First-principles data

- Bi1 Lu3 Se2 in P-3m1: r²SCAN+rVV10 volume per atom 24.1 Å^3/atom
- Li2 Mg1 Se4 Si1 in Pmn2_1: TASK calculated band gap 4.00 eV
- Al1 In7 P8 in F-43m, cobalt interstitial (Co_{i}): r²SCAN+rVV10 interstitial cobalt binding energy -2.27 eV, relaxation volume of one Co interstitial 5.0 Å3, change in total magnetic moment of the cell on adding one Co atom 1 μB
- Cu3 La1 Y1 in Cmcm: r2SCAN meta-GGA bulk modulus B 71 GPa
- In7AlBi8 in F-43m: r²SCAN+rVV10 ρ 7.01 g/cm³, E_compound − E_competing phases 8 meV/atom, cohesive energy 2.69 eV/atom, Fermi-level density of states 0.02 per eV per atom
- O7 Pb1 Ti3 in P2_1/m: r2SCAN meta-GGA energy of the self-trapped electron level below the conduction band edge 0.68 eV, self-trapping energy of the electron polaron 0.26 eV, EST (electron localised on a metal or metalloid) 0.26 eV
- defect chalcopyrite HgGa2Te4 in I-4: the study of doping limits (r²SCAN+rVV10, against HSE06's band edges) n-type doping limit below the CBM 0.32 eV, p-type Fermi level limit above Ev 0.16 eV
- Bi1 Gd1 Se3 in Pnma: r2SCAN meta-GGA bulk modulus B 37 GPa
- ilmenite ZnSnO3: TASK excess of the minimum direct energy gap over Eg (DFT, TASK functional) 0.06 eV
- CaAl2Si2-type BaMg2As2 in P-3m1: DD-r²SCANH with spin-orbit coupling DD-r²SCANH Eg(min. direct) − Eg(fundamental) 0.55 eV
- Ca1 O8 Th1 V2 in I-4m2, (100) surface plane: r²SCAN+U energy of adsorption Ead of H bound to an anion -0.08 eV
- Ho1 Pt1 Sn1 in P-62m, neutral missing holmium atom (V_{Ho}), holmium chemical potential at its upper limit: r2SCAN meta-GGA E_f 3.66 eV